First-principles data

Task: estimate the r2SCAN on HSE06 geometries result for the Cr(Si) defect in 4H-SiC (4H polytype, charge -2, spin 2, on the quasi-cubic site of Si, about C3v symmetry, nucleus: Si with 4 C at 1.83 to 1.91 Å, 3.07 Å from the atom with the most spin, mean of 3 alike).
Answer: site spin magnetisation (Voronoi-cell integration) 0.009 electrons

Task: estimate the r2SCAN on HSE06 geometries result for a vanadium interstitial defect in diamond cubic Si (Fd-3m) (charge +1, spin 2, about D2d symmetry, nucleus: Si with 4 Si at 2.33 to 2.35 Å, 4.81 Å from the atom with the most spin, mean of 4 alike) (remark: the ground state is unsure).
Answer: site spin magnetisation (Voronoi-cell integration) 0.015 electrons

Task: estimate the r2SCAN on HSE06 geometries result for the N(O) defect in baddeleyite-type HfO2 (charge +2, spin 1/2, on the O site with 3 Hf at a mean 2.08 Å, about C1 symmetry, nucleus: Hf with 6 O at 2.05 to 2.23 Å and 1 N at 2.24 Å, 2.24 Å from the atom with the most spin).
Answer: site spin magnetisation (Voronoi-cell integration) -0.006 electrons